Simulation summary

According to hybrid DFT (HSE06), GaCl3 in Cmce has a calculated band-gap energy of 5.35 eV.

According to hybrid DFT (HSE06), Au2KRb4Br3 in P4/mmm has a calculated band-gap energy of 0.78 eV.

At the hybrid DFT (HSE06) level, InAuBaS3 in Cmcm shows a calculated band-gap energy of 1.68 eV.

According to hybrid DFT (HSE06), TiBeN2 in Pnma has a calculated band-gap energy of 2.33 eV.

At the hybrid DFT (HSE06) level, TaAu3Mg2O6 in C2/m shows a calculated band-gap energy of 2.02 eV.

According to DFT (r2SCAN), Rb5SiO5H in C2/m has a calculated band-gap energy of 3.36 eV.

According to hybrid DFT (HSE06), MgB2S4 in P42/m has a calculated band-gap energy of 3.69 eV.

According to r2SCAN+U, Mo6Mg2GdLiO16 in P3m1 has a calculated band-gap energy of 1.11 eV.